{"compound": "BaVAsO₆", "space_group": "P312, no. 149", "method": "DFT-r2SCAN", "elastic constant C11 [GPa]": 231, "elastic constant C12 [GPa]": 120, "elastic constant C13 [GPa]": 57.4, "elastic constant C33 [GPa]": 134, "elastic constant C44 [GPa]": 38.0, "elastic constant C15 [GPa]": -22.9}